[PBE+D3(BJ)] monoclinic GaAl5Sb6 in Pm, neutral Al-on-Sb antisite (site 6 of 6), supercell size: 24 atoms, reference: pure elements (remark: doubtful: it includes the strain energy of another functional's geometry): defect formation energy = 2.42 eV
[PET-MAD-S 1.6 (machine-learned potential)] orthorhombic HfTi3N4 in Cmmm, neutral N monovacancy (next to 1 Hf and 5 Ti), supercell size: 32 atoms, reference: pure elements: defect formation energy = 2.76 eV
[MACE-MPA-0 (machine-learned potential)] monoclinic GaAl3P2As2 in Pm, neutral P-on-Al antisite (site 3 of 3), supercell size: 32 atoms, reference: pure elements: defect formation energy = 2.12 eV
[SevenNet-0 (machine-learned potential)] monoclinic Ta2Nb4AsP5 in Cm, neutral As self-interstitial, supercell size: 36 atoms, reference: pure elements: defect formation energy = 2.70 eV